First-principles data

SrZnSb2 (space group I4/mmm), (100) surface, film thickness 4.4 Å
functional: PBEsol
surface energy per unit area: 0.55 J m⁻²

Ti6Al2N (space group P-3m1), neutral Ti-on-Al antisite, 27-atom cell
functional: N12
mean density of states in a window of roughly ±0.4 eV centred on E_F: 1.092 states/eV per atom

ScHf3Pt2 (space group Pmc2_1), (110) surface, film thickness 7.9 Å
functional: MS0
remark: doubtful: it includes the strain energy of another functional's geometry
surface energy per unit area: 2.09 J m⁻²

InGa2As3 (space group P-4m2), beryllium-for-gallium substitution (Be(Ga)) (site 2 of 3), sublattice concentration 1/8
functional: r2SCAN
cell parameter a: 4.067 Å
unit-cell edge length c: 17.43 Å
⟨d_NN⟩ (dopant site, 4-fold coordination): 2.303 Å
per-atom volume change ΔV/V_0: -2.246 %

LaY3Hf3ZrO14 (space group R-3m)
functional: r2SCAN
conduction-band effective mass: 0.72 m_0

Zr2Ta2WC5 (space group C2/m), neutral missing zirconium atom (V(Zr)), pure-element reservoirs, 30-atom supercell
functional: PBEsol
E_f: 5.86 eV

Ti2VC2 (space group C2/m), neutral missing carbon atom (Va(C)) (next to 5 Ti and 1 V), 30-site supercell
functional: r2SCAN
average displacement of first-nearest-neighbor atoms away from the defect site: 0.066 Å
largest displacement of a host atom: 0.178 Å

Ta3Mn (space group P4/mmm), (110) surface, film thickness 4.4 Å
functional: HSE06
remark: doubtful: it includes the strain energy of another functional's geometry
surface energy per unit area: 2.99 J m⁻²

As2SSe2 (space group R-3m), sheet, 1 layer
functional: PBEsol+D3(BJ)
conduction band minimum below the vacuum level: 4.42 eV

W8SiSe15 (space group P3m1)
functional: r2SCAN+rVV10
cell parameter a: 6.643 Å
unit-cell edge length c: 12.97 Å

V6Cr3MoAl2 (space group I4mm)
functional: PBEsol
formation enthalpy: -0.11 eV/atom

Y2O2BrI (space group P4mm), 2D sheet, thickness 1 layer
functional: LDA (VWN)
theoretical minimum direct energy gap: 3.635 eV

2H-silver, hafnium at a substitutional site (Hf(Ag)), sublattice concentration 1/36
functional: r2SCAN
mean density of states in a window of roughly ±0.4 eV centred on E_F: 0.308 states/eV per atom

La5Y3Sb8 (space group R-3m), neutral missing lanthanum atom (V(La)) (site 3 of 3), pure-element reservoirs, 32-atom supercell
functional: PET-OMat-S (machine-learned potential)
E_f: 4.94 eV

Pd2Ag7 (space group P-31m), (10-10) surface, film thickness 12.8 Å
functional: HSE06
remark: doubtful: it includes the strain energy of another functional's geometry
surface energy per unit area: 1.07 J m⁻²

NbMoN (space group P4/nmm), (100) surface, film thickness 10.8 Å
functional: r2SCAN
nearest-neighbor distance averaged over all atoms: 2.119 Å
distance between the top and bottom atomic planes of the slab: 9.257 Å
min. internuclear distance: 2.000 Å

ZrTiZnGa (space group I-4m2), V substituting for Zr, 1 in 8
functional: r2SCAN+SOC
remark: doubtful: it includes the strain energy of another functional's geometry
substitutional energy: 0.73 eV

SrPt3 (space group R-3m)
functional: r2SCAN+D3(BJ)-ATM
mean density of states in a window of roughly ±0.4 eV centred on E_F: 0.538 states/eV per atom

hafnium nitride (HfN) (space group P6_3/mmc), oxygen-for-nitrogen substitution (O(N)), sublattice concentration 1/16
functional: rev-vdW-DF2
mean density of states in a window of roughly ±0.4 eV centred on E_F: 0.198 states/eV per atom

Fe4NiAl3 (space group Cmmm)
functional: LDA
remark: doubtful
formation enthalpy: -0.28 eV/atom

RuRh2Pd (space group R-3m), (10-10) surface, film thickness 7.7 Å
functional: r2SCAN
surface energy per unit area: 2.50 J m⁻²

Al2Si2S3O3 (space group P1)
functional: SevenNet-l3i5 (machine-learned potential)
formation enthalpy: -1.62 eV/atom

fluorite-type uranium dinitride, (111) surface, film thickness 15.1 Å
functional: rSCAN
theoretical minimum direct energy gap: 1.059 eV

Hf2ZrC2N (space group P-3m1), (10-10) surface, film thickness 8.4 Å
functional: PBEsol
vacuum work function: 4.35 eV

Nb3Se4 (space group P63/m), (0001) surface, 6.9 Å film
functional: PBEsol
vacuum work function: 4.42 eV

PdNiIn4 (space group Fmmm), lead-for-indium substitution (Pb(In)), sublattice concentration 1/16
functional: MS-B86bl
remark: doubtful: it includes the strain energy of another functional's geometry
substitutional energy: 0.47 eV

Na3Li2SbO5 (space group Cm)
functional: AM05
remark: doubtful
reciprocal of the direction-averaged inverse hole effective mass: 3.944 m_0

Sc6Si2Te3Se (space group P-1)
functional: OFR2
mean density of states in a window of roughly ±0.4 eV centred on E_F: 0.380 states/eV per atom

Ta2W2SSe7 (space group Pm), scandium-for-tungsten substitution (Sc(W)) (next to 2 S and 4 Se), sublattice concentration 1/8
functional: SOGGA11
mean density of states in a window of roughly ±0.4 eV centred on E_F: 0.416 states/eV per atom

IrPt2Ni3Al6 (space group P4mm)
functional: SG4
remark: doubtful: a reported test of magnetic order or of stability may not show what is said of it
mean density of states in a window of roughly ±0.4 eV centred on E_F: 0.394 states/eV per atom

calcium metaniobate (CaNb2O6) (space group C2/m), (010) surface, film thickness 7.6 Å
functional: HSE12s
theoretical band-gap energy: 5.50 eV

ZrV4Mo (space group F-43m), neutral missing zirconium atom (Va(Zr)), pure-element reservoirs, 24-atom supercell
functional: HSE06
remark: doubtful: it includes the strain energy of another functional's geometry
E_f: 5.63 eV